We ran r2SCAN+rVV10 on a perovskite cell of 8 SrTiO₃ units with co-substitution of 1 Sr by Ca and 1 Ti by Hf (SG P1, 1 SQS cell, unstressed) (remark: not checked against measurements) and found that its mean bond length of Hf is 2.049 Å, its shortest bond of Hf is 2.030 Å, its effective coordination number of Hf is 6, its largest displacement of Hf from its ideal site is 0.04 Å and its largest displacement of O from its ideal site is 0.44 Å.